- wurtzite-stannite CdCu2SiS4, Ti_Cd defect, substituted fraction x = 1/4: PBEsol+DMFT long-time d-shell moment in the paramagnet (maximum over sites) 1.920 Bohr magnetons, largest instantaneous d-shell magnetic moment 2.104 Bohr magnetons